Computed values

Calculations on Cs2KSnOF5 [I4mm] (-1.6% strain applied along the [110] axis) with CHGNet 0.3.0+D3(BJ) (machine-learned potential) yield a strain energy per atom of 1.007 meV/atom and a uniaxial normal stress (compression negative) of -1.018 GPa.
Calculations on t-ZrO2 (sheared by +0.75% between the [001] and [110] axes) with MS1 yield a strain energy per atom of 0.047 meV/atom and a shear stress of 0.133 GPa.
With LDA, we obtain for SrO2 [I4/mmm] (+2% strain applied along the [100] axis) a strain energy per atom of 2.553 meV/atom and a uniaxial normal stress (compression negative) of 3.085 GPa.
With CHGNet 0.3.0 (machine-learned potential), we obtain for CoGe2 [Cmce] (+2% uniaxial strain along [100]) a strain energy per atom of 1.132 meV/atom and a uniaxial normal stress (compression negative) of 0.514 GPa.
Calculations on CoNi3GeSi3 [R3] (under biaxial strain of +1.5% in the (0001) plane) with SevenNet-l3i5 (machine-learned potential) yield a strain energy per atom of 3.102 meV/atom and a mean in-plane stress (negative in compression) of 2.804 GPa.
With Stillinger-Weber (force field), we obtain for Cd5Zn2S6Se [R3m] (-1% strain applied along the [0001] axis) a strain energy per atom of 0.842 meV/atom and a uniaxial normal stress (compression negative) of -1.139 GPa.
Calculations on Hg3Zn2S5 [R3m] (-1% biaxial strain in the (11-20) plane) with MACE-MPA-0+D3(BJ) (machine-learned potential) yield a strain energy per atom of 1.393 meV/atom and a mean in-plane stress (negative in compression) of -0.957 GPa.
Calculations on ordered In0.25Al0.75N [Pm] (under biaxial strain of +2% in the (001) plane) with PBEsol yield a strain energy per atom of 9.620 meV/atom and a mean in-plane stress (negative in compression) of 6.652 GPa.
With LDA, we obtain for InBiSe2 [R3m] (+0.5% strain applied along the [1-100] axis) a strain energy per atom of 0.095 meV/atom and a uniaxial normal stress (compression negative) of 0.229 GPa.
With PBEsol, we obtain for In2Ga2GeO8 [C2/m] (under biaxial strain of -2% in the (001) plane) a strain energy per atom of 8.566 meV/atom and a mean in-plane stress (negative in compression) of -5.128 GPa.
Calculations on SbAs5S3Se6 [Cm] (+3% strain applied along the [100] axis) with rev-vdW-DF2 yield a strain energy per atom of 5.196 meV/atom and a uniaxial normal stress (compression negative) of 2.272 GPa.
With PET-OMAD-S (machine-learned potential), we obtain for Sc4BiS3 [I4/mmm] (-1% uniaxial strain along [110]) a strain energy per atom of 0.581 meV/atom and a uniaxial normal stress (compression negative) of -0.963 GPa.
With PET-MAD-S 1.6 (machine-learned potential), we obtain for HfV3O6 [R-3] (-2.4% biaxial strain in the (0001) plane, other dimensions held) a strain energy per atom of 14.65 meV/atom and a mean in-plane stress (negative in compression) of -8.227 GPa.
With PET-OMAD-S (machine-learned potential), we obtain for RuIrNi3Al5 [P4mm] (under biaxial strain of +1% in the (001) plane) a strain energy per atom of 2.001 meV/atom and a mean in-plane stress (negative in compression) of 2.619 GPa.
With MACE-MPA-0+D3(BJ) (machine-learned potential), we obtain for C22H18N4O6S2 [P21/c] (+1.5% uniaxial strain along [100], other dimensions held) a strain energy per atom of 0.359 meV/atom and a uniaxial normal stress (compression negative) of 0.683 GPa.
Calculations on C6FI2N3O6 [C2] (+2% strain applied along the [001] axis) with rVV10 yield a strain energy per atom of 0.191 meV/atom and a uniaxial normal stress (compression negative) of 0.158 GPa.